formula	symmetry	system	functional	O vacancy migration barrier for 3D diffusion (machine-learning potential) [eV]
BiInO3 (bismuth indate)	R3c	ion: O, by: vacancy, directions: 3	a learned potential (on structures that it relaxed and DFT didn't)	0.39